| crystal | case | method | remark | result |
|---|---|---|---|---|
| slab model of the monoclinic Hf0.5Zr0.5O2 (110) surface (P21/c, free-standing, 8 cation layers) | Hf and Zr in alternate planes, with 3 × (O added as a peroxide) on each face per 38 Å² cell | r2SCAN+rVV10 | the same calculation in HSE06 missed its lab check; the k-mesh can miss a band edge | ionisation energy (from the bulk band edge, face with the higher vacuum level) 8.43 eV; ionisation energy (from the bulk band edge, face with the lower vacuum level) 7.92 eV |
| isolated slab of 6 cation layers cleaved from bulk rutile TiO2 (P42/mnm) along the (110) plane | 2×1 cell, bare, doped with 1 Sr for Ti and 1 O vacancy per 38 Å² cell, dopants in the middle layers | r2SCAN+rVV10 | not checked against measurements; the k-mesh can miss a band edge | ionisation energy (face with the higher vacuum level) 7.79 eV; ionisation energy (face with the lower vacuum level) 7.27 eV; electron affinity (face with the higher vacuum level) 5.60 eV; electron affinity (face with the lower vacuum level) 5.07 eV; theoretical band gap (counting any surface states) 2.19 eV |
| a free-standing (110) film of 10 cation layers cut from zinc blende (F-43m) ZnO | indexed on a 4.5 × 4.5 × 4.5 Å cell, 2×2 cell, with 3 H2O taken up on each face per 58 Å² cell | r2SCAN+rVV10 | not checked against measurements; sensitive to the arrangement of H; the k-mesh can miss a band edge | ionisation energy (mean of both faces) 4.83 eV; electron affinity (mean of both faces) 3.41 eV; theoretical band gap (counting any surface states) 1.42 eV |
| vacuum-separated ZrO2 (001) slab containing 6 cation planes and constructed from the non-centrosymmetric orthorhombic structure (space group Pca2_1) | polar axis c, 1×2 cell, with 2 × (OH⁻ added on the positive face and H⁺ added on the negative face), doped with 2 Lu for Zr and 1 O vacancy per 53 Å² cell, dopants in the middle layers | r2SCAN+rVV10 | not checked against measurements; the doped film is only metastable; sensitive to the arrangement of H; the k-mesh can miss a band edge; 4f levels left out | ionisation energy (polarization's positive face) 6.60 eV; ionisation energy (polarization's negative face) 7.06 eV; electron affinity (polarization's positive face) 2.59 eV; electron affinity (polarization's negative face) 3.05 eV; theoretical band gap (counting any surface states) 4.01 eV |
| a free-standing (001) film of 3 cation layers cut from α-PbO2-type (Pbcn) SnO2 | indexed on a 4.7 × 5.7 × 5.2 Å cell, bare | one-shot HSE06 on r2SCAN+rVV10 orbitals and geometries | this method missed its lab check; the k-mesh can miss a band edge | ionisation energy (from the bulk band edge, mean of both faces) 9.27 eV |
| vacuum-separated Hf0.5Zr0.5O2 (100) slab containing 6 cation planes and constructed from the non-centrosymmetric orthorhombic structure (space group Pca2_1) | polar axis c, Hf and Zr in alternate planes, 1×2 cell, bare, doped with 1 Zn for Hf and 1 O vacancy per 51 Å² cell, dopants in the middle layers | one-shot HSE06 on r2SCAN+rVV10 orbitals and geometries | not checked against measurements; the doped film is only metastable; the k-mesh can miss a band edge | ionisation energy (face with the higher vacuum level before doping) 8.37 eV; ionisation energy (face with the lower vacuum level before doping) 8.11 eV; electron affinity (face with the higher vacuum level before doping) 3.32 eV; electron affinity (face with the lower vacuum level before doping) 3.06 eV; theoretical band gap (counting any surface states) 5.05 eV |
| a free-standing (111) film of 6 cation layers cut from monoclinic (P21/c) HfO2 | bare, doped with 2 Y for Hf and 1 O vacancy per 49 Å² cell, dopants in the outermost cation layer | r2SCAN+rVV10 | not checked against measurements; the k-mesh can miss a band edge | ionisation energy (face near the dopants) 6.67 eV; ionisation energy (far face) 6.98 eV; electron affinity (face near the dopants) 2.35 eV; electron affinity (far face) 2.66 eV; theoretical band gap (counting any surface states) 4.32 eV |
| a free-standing (100) film of 6 cation layers cut from polar orthorhombic (Pca21) ZrO2 | polar axis c, 1×2 cell, bare, doped with 1 Al for Zr and 1 F for O per 51 Å² cell, dopants in the outermost cation layer | r2SCAN+rVV10 | not checked against measurements; the doped film is only metastable; the k-mesh can miss a band edge | ionisation energy (face near the dopants) 8.38 eV; ionisation energy (far face) 7.59 eV; electron affinity (face near the dopants) 4.36 eV; electron affinity (far face) 3.57 eV; theoretical band gap (counting any surface states) 4.02 eV |
| vacuum-separated ZrO2 (101) slab containing 8 cation planes and constructed from the non-centrosymmetric orthorhombic structure (space group Pca2_1) | polar axis c, with 3 × (O replaced by NH) on each face per 37 Å² cell | one-shot HSE06 on r2SCAN+rVV10 orbitals and geometries | not checked against measurements; it may have no barrier to the lower form; sensitive to the arrangement of H; only metastable; the k-mesh can miss a band edge | ionisation energy (polarization's positive face) 4.60 eV; ionisation energy (polarization's negative face) 6.14 eV; electron affinity (polarization's positive face) 0.80 eV; electron affinity (polarization's negative face) 2.33 eV; theoretical band gap (counting any surface states) 3.81 eV |
| Pbcn TiO2 (110) slab model (α-PbO2 prototype, 4 cation layers, no substrate) | indexed on a 4.5 × 5.5 × 4.9 Å cell, with 2 H2O taken up on each face per 35 Å² cell | r2SCAN+rVV10 | the same calculation in HSE06 missed its lab check; sensitive to the arrangement of H; the k-mesh can miss a band edge | ionisation energy (from the bulk band edge, mean of both faces) 7.83 eV |
| a free-standing (010) film of 9 cation layers cut from θ (C2/m) Al2O3 | indexed on a 11.8 × 2.9 × 5.6 Å cell, bare | one-shot HSE06 on r2SCAN+rVV10 orbitals and geometries | this method missed its lab check; the k-mesh can miss a band edge | ionisation energy (from the bulk band edge, mean of both faces) 9.35 eV |
| vacuum-separated Hf0.5Zr0.5O2 (100) slab containing 6 cation planes and constructed from the non-centrosymmetric orthorhombic structure (space group Pca2_1) | polar axis c, Hf and Zr in alternate planes, 1×2 cell, bare, doped with 1 Ta for Hf and 1 N for O per 51 Å² cell, dopants in the middle layers | r2SCAN+rVV10 | not checked against measurements; the doped film is only metastable; the k-mesh can miss a band edge | ionisation energy (face with the higher vacuum level before doping) 7.58 eV; ionisation energy (face with the lower vacuum level before doping) 7.48 eV; electron affinity (face with the higher vacuum level before doping) 3.65 eV; electron affinity (face with the lower vacuum level before doping) 3.56 eV; theoretical band gap (counting any surface states) 3.92 eV |
| slab model of the monoclinic Hf0.5Zr0.5O2 (-111) surface (P21/c, free-standing, 6 cation layers) | Hf and Zr in alternate planes, bare, doped with 2 Ga for Hf and 1 O vacancy per 44 Å² cell, dopants in the second cation layer | r2SCAN+rVV10 | not checked against measurements; includes a move of the O vacancy to the surface; the k-mesh can miss a band edge | ionisation energy (face near the dopants) 6.76 eV; ionisation energy (far face) 6.82 eV; electron affinity (face near the dopants) 2.78 eV; electron affinity (far face) 2.84 eV; theoretical band gap (counting any surface states) 3.97 eV |
| a free-standing (111) film of 6 cation layers cut from monoclinic (P21/c) Hf0.5Zr0.5O2 | Hf and Zr in alternate planes, bare, doped with 1 La for Hf and 1 interstitial H per 49 Å² cell, dopants in the middle layers | r2SCAN+rVV10 | not checked against measurements; the k-mesh can miss a band edge | ionisation energy (face with the higher vacuum level) 7.12 eV; ionisation energy (face with the lower vacuum level) 7.08 eV; electron affinity (face with the higher vacuum level) 2.94 eV; electron affinity (face with the lower vacuum level) 2.90 eV; theoretical band gap (counting any surface states) 4.18 eV |
| free-standing HfO2 slab (parent phase: non-polar orthorhombic Pbcn, orientation: (100), cation layers: 6) | indexed on a 4.9 × 5.7 × 5.2 Å cell, at -3% biaxial strain, bare | r2SCAN+rVV10 | not checked against measurements; it may have no barrier to the lower form; only metastable; the k-mesh can miss a band edge | ionisation energy (face with the higher vacuum level) 7.18 eV; ionisation energy (face with the lower vacuum level) 6.94 eV; electron affinity (face with the higher vacuum level) 3.34 eV; electron affinity (face with the lower vacuum level) 3.10 eV |
| slab model of the monoclinic HfO2 (001) surface (P21/c, free-standing, 6 cation layers) | 2×1 cell, bare, doped with 1 Al for Hf and 1 F for O per 53 Å² cell, dopants in the outermost cation layer | r2SCAN+rVV10 | not checked against measurements; includes a lasting rearrangement of the host; the k-mesh can miss a band edge | ionisation energy (face near the dopants) 8.01 eV; ionisation energy (far face) 7.41 eV; electron affinity (face near the dopants) 3.83 eV; electron affinity (far face) 3.22 eV; theoretical band gap (counting any surface states) 4.19 eV |
| freestanding anatase-phase (I41/amd) TiO2 nanosheet with (101) faces and 6 cation layers | 2×1 cell, bare, doped with 1 La for Ti and 1 interstitial H per 39 Å² cell, dopants in the outermost cation layer | one-shot HSE06 on r2SCAN+rVV10 orbitals and geometries | not checked against measurements; the k-mesh can miss a band edge | ionisation energy (face near the dopants) 6.08 eV; ionisation energy (far face) 8.38 eV |
| a free-standing (0001) film of 2 cation layers cut from wurtzite (P63mc) AlN | 2×2 cell, with 3 × (OH⁻ added on the positive face and H⁺ added on the negative face) per 33 Å² cell | HSE06 on r2SCAN+rVV10 geometries | not checked against measurements; it may have no barrier to the lower form; sensitive to the arrangement of H; only metastable; the k-mesh can miss a band edge | ionisation energy (polarization's positive face) 6.97 eV; ionisation energy (polarization's negative face) 4.75 eV; electron affinity (polarization's positive face) 3.08 eV; electron affinity (polarization's negative face) 0.86 eV; theoretical band gap (counting any surface states) 3.89 eV |
| isolated slab of 6 cation layers cleaved from bulk rutile TiO2 (P42/mnm) along the (110) plane | 2×1 cell, bare, doped with 2 Nd for Ti and 1 O vacancy per 38 Å² cell, dopants in the second cation layer | r2SCAN+rVV10 | not checked against measurements; the k-mesh can miss a band edge; 4f levels left out | ionisation energy (face near the dopants) 7.80 eV; ionisation energy (far face) 7.63 eV; electron affinity (face near the dopants) 5.43 eV; electron affinity (far face) 5.26 eV; theoretical band gap (counting any surface states) 2.38 eV |
| slab model of the monoclinic HfO2 (001) surface (P21/c, free-standing, 6 cation layers) | 2×1 cell, bare, doped with 1 Mg for Hf and 1 O vacancy per 53 Å² cell, dopants in the middle layers | r2SCAN+rVV10 | not checked against measurements; the k-mesh can miss a band edge | ionisation energy (face with the higher vacuum level) 7.41 eV; ionisation energy (face with the lower vacuum level) 6.79 eV; electron affinity (face with the higher vacuum level) 3.91 eV; electron affinity (face with the lower vacuum level) 3.29 eV; theoretical band gap (counting any surface states) 3.50 eV |
| free-standing (101) slab of tetragonal (P42/nmc) HfO2 with 6 cation layers | indexed on a 3.6 × 3.6 × 5.2 Å cell, with 2 H2O taken up on each face, doped with 1 La for Hf and 1 interstitial H per 45 Å² cell, dopants in the outermost cation layer at the face with the lower vacuum level before doping | r2SCAN+rVV10 | not checked against measurements; includes the doped film's leaving its phase; sensitive to the arrangement of H; the k-mesh can miss a band edge | ionisation energy (face with the higher vacuum level before doping) 6.92 eV; ionisation energy (face with the lower vacuum level before doping) 4.32 eV; electron affinity (face with the higher vacuum level before doping) 3.80 eV; electron affinity (face with the lower vacuum level before doping) 1.20 eV; theoretical band gap (counting any surface states) 3.12 eV |
| free-standing (0001)-cut membrane of corundum-structured Al2O3 (R-3c) comprising 7 cationic layers | indexed on a 4.8 × 4.8 × 13.0 Å cell, 2×2 cell, bare, doped with 1 La for Al per 78 Å² cell, dopants in the second cation layer | one-shot HSE06 on r2SCAN+rVV10 orbitals and geometries | not checked against measurements; the k-mesh can miss a band edge | ionisation energy (face near the dopants) 5.58 eV; ionisation energy (far face) 6.62 eV; electron affinity (face near the dopants) 0.82 eV; electron affinity (far face) 1.86 eV; theoretical band gap (counting any surface states) 4.76 eV |
| a free-standing (111) film of 6 cation layers cut from monoclinic (P21/c) Hf0.5Zr0.5O2 | Hf and Zr in alternate planes, bare, doped with 1 Ge for Hf per 49 Å² cell, dopants in the outermost cation layer | r2SCAN+rVV10 | not checked against measurements; includes a lasting rearrangement of the host; the k-mesh can miss a band edge | ionisation energy (face near the dopants) 7.42 eV; ionisation energy (far face) 7.04 eV; electron affinity (face near the dopants) 3.31 eV; electron affinity (far face) 2.94 eV; theoretical band gap (counting any surface states) 4.11 eV |
| vacuum-separated ZrO2 (111) slab containing 6 cation planes and constructed from the non-centrosymmetric orthorhombic structure (space group Pca2_1) | polar axis c, with 1 × (OH⁻ added on the positive face and H⁺ added on the negative face), doped with 1 Ti for Zr per 46 Å² cell, dopants in the outermost cation layer at the polarization's positive face | r2SCAN+rVV10 | not checked against measurements; sensitive to the arrangement of H; the k-mesh can miss a band edge | ionisation energy (polarization's positive face) 6.67 eV; ionisation energy (polarization's negative face) 6.13 eV; electron affinity (polarization's positive face) 3.25 eV; electron affinity (polarization's negative face) 2.71 eV; theoretical band gap (counting any surface states) 3.42 eV |
| freestanding GaN thin film with (0001) orientation and 7 cation layers derived from the wurtzite structure (P63mc) | 2×2 cell, with 3 × (OH⁻ added on the positive face and H⁺ added on the negative face), doped with 1 Sc for Ga per 35 Å² cell, dopants in the outermost cation layer at the polarization's positive face | one-shot HSE06 on r2SCAN+rVV10 orbitals and geometries | not checked against measurements; sensitive to the arrangement of H; the k-mesh can miss a band edge | ionisation energy (polarization's positive face) 5.80 eV; ionisation energy (polarization's negative face) 4.66 eV; electron affinity (polarization's positive face) 2.74 eV; electron affinity (polarization's negative face) 1.60 eV; theoretical band gap (counting any surface states) 3.06 eV |
| vacuum-separated Hf0.5Zr0.5O2 (001) slab containing 6 cation planes and constructed from the non-centrosymmetric orthorhombic structure (space group Pca2_1) | polar axis c, Hf and Zr in alternate planes, 1×2 cell, with 2 × (OH⁻ added on the positive face and H⁺ added on the negative face), doped with 1 Be for Hf and 1 O vacancy per 53 Å² cell, dopants in the outermost cation layer at the polarization's negative face | one-shot HSE06 on r2SCAN+rVV10 orbitals and geometries | not checked against measurements; includes a lasting rearrangement of the host; sensitive to the arrangement of H; the k-mesh can miss a band edge | ionisation energy (polarization's positive face) 7.54 eV; ionisation energy (polarization's negative face) 6.88 eV; electron affinity (polarization's positive face) 2.19 eV; electron affinity (polarization's negative face) 1.53 eV; theoretical band gap (counting any surface states) 5.35 eV |
| vacuum-separated ZrO2 (100) slab containing 6 cation planes and constructed from the non-centrosymmetric orthorhombic structure (space group Pca2_1) | polar axis c, 1×2 cell, bare, doped with 2 Sm for Zr and 1 O vacancy per 51 Å² cell, dopants in the second cation layer | one-shot HSE06 on r2SCAN+rVV10 orbitals and geometries | not checked against measurements; the k-mesh can miss a band edge; 4f levels left out | ionisation energy (face near the dopants) 7.91 eV; ionisation energy (far face) 8.34 eV; electron affinity (face near the dopants) 2.91 eV; electron affinity (far face) 3.35 eV; theoretical band gap (counting any surface states) 5.00 eV |
| a free-standing (101) film of 6 cation layers cut from anatase (I41/amd) TiO2 | 2×1 cell, bare, doped with 1 Y for Ti and 1 interstitial H per 39 Å² cell, dopants in the middle layers | r2SCAN+rVV10 | not checked against measurements; the k-mesh can miss a band edge | ionisation energy (face with the higher vacuum level) 7.67 eV; ionisation energy (face with the lower vacuum level) 7.54 eV; electron affinity (face with the higher vacuum level) 5.00 eV; electron affinity (face with the lower vacuum level) 4.87 eV; theoretical band gap (counting any surface states) 2.67 eV |
| freestanding ZnO thin film with (10-10) orientation and 6 cation layers derived from the wurtzite structure (P63mc) | 2×1 cell, bare, doped with 1 Ga for Zn and 1 N for O per 34 Å² cell, dopants in the outermost cation layer | r2SCAN+rVV10 | not checked against measurements; the k-mesh can miss a band edge | ionisation energy (face near the dopants) 5.59 eV; ionisation energy (far face) 5.93 eV; electron affinity (face near the dopants) 4.45 eV; electron affinity (far face) 4.79 eV; theoretical band gap (counting any surface states) 1.13 eV |
| unsupported (111) thin film of fluorite-structured CeO2 (Fm-3m) with 6 cation layers | 1×2 cell, bare, doped with 2 Gd for Ce and 1 O vacancy per 102 Å² cell, dopants in the outermost cation layer | r2SCAN+rVV10 | not checked against measurements; the k-mesh can miss a band edge; 4f levels left out | ionisation energy (face near the dopants) 6.22 eV; ionisation energy (far face) 6.53 eV; electron affinity (face near the dopants) 4.18 eV; electron affinity (far face) 4.49 eV; theoretical band gap (counting any surface states) 2.04 eV |
| free-standing (101) slab of tetragonal (P42/nmc) Hf0.5Zr0.5O2 with 6 cation layers | indexed on a 3.6 × 3.6 × 5.2 Å cell, Hf and Zr in alternate planes, bare, doped with 1 Ca for Hf and 1 O vacancy per 45 Å² cell, dopants in the outermost cation layer | r2SCAN+rVV10 | not checked against measurements; the doped film is only metastable; the k-mesh can miss a band edge | ionisation energy (face near the dopants) 6.49 eV; ionisation energy (far face) 6.99 eV; electron affinity (face near the dopants) 2.26 eV; electron affinity (far face) 2.76 eV; theoretical band gap (counting any surface states) 4.23 eV |
| unsupported (111) thin film of fluorite-structured CeO2 (Fm-3m) with 6 cation layers | 1×2 cell, bare, doped with 1 Hf for Ce per 102 Å² cell, dopants in the outermost cation layer | r2SCAN+rVV10 | not checked against measurements; the k-mesh can miss a band edge | ionisation energy (face near the dopants) 6.45 eV; ionisation energy (far face) 6.41 eV; electron affinity (face near the dopants) 4.52 eV; electron affinity (far face) 4.49 eV; theoretical band gap (counting any surface states) 1.93 eV |